formula  space group  functional  remark  mixing energy relative to Cs2SCl4Br2 and Cs2SI4Br2 in the I4/mmm structure [meV atom⁻¹]
Cs2SI3ClBr2  Fmm2  HISS+SOC  doubtful: it includes the strain energy of another functional's geometry  11.72
Cs2SI2Cl2Br2  Fmmm  r2SCAN+D3(BJ)-ATM  doubtful: it includes the strain energy of another functional's geometry  -28.55